First-principles data

crystal & symmetry & system & theory & result \\
\hline
TiNb5W2Al4 & I4mm & - & AM05 & DOS within ~0.4 eV of E$_F$ 0.761 states/eV per atom \\
W3MoS4O4 & Pm & -1% uniaxial strain along [100] & r2SCAN+D3(BJ) & length of lattice vector a 5.044 Å; unit-cell parameter b 2.994 Å; length of lattice vector c 11.58 Å; crystal density 7.975 g/cm^3; mean NN distance 2.134 Å; min. W–1NN distance 1.984 Å \\
SrBeSbH & P3m1 & - & PBEsol & static k value 14.1 \\
Al3Ni2 & Immm & +2% biaxial strain in the (100) plane, other dimensions held & r2SCAN+rVV10 & DOS within ~0.2 eV of E$_F$ 0.426 states/eV per atom; ΔE vs. the undeformed cell 10.55 meV atom⁻¹; ⟨σ$_∥$⟩ (tension positive) 6.195 GPa \\
D022 niobium trialuminide & I4/mmm, tetragonal & ε$_{biax}$ = -0.8% in the (110) plane & HSE06 & lowest Γ-point phonon frequency excluding acoustic modes (imaginary reported as negative) 182.2 cm^-1 \\
CsYIn$_2$Br$_6$ & R3, rhombohedral & - & PBEsol & V/N 39.4 A^3/atom \\
ZrAuCd$_2$ & P4/mmm, tetragonal & - & OFR2 & DOS within ~0.2 eV of E$_F$ 0.800 states/eV per atom; average Fermi velocity 4.449 10⁵ m/s \\
GaBP2 & P3m1 & - & HSE12s & theoretical minimum direct energy gap 1.188 eV \\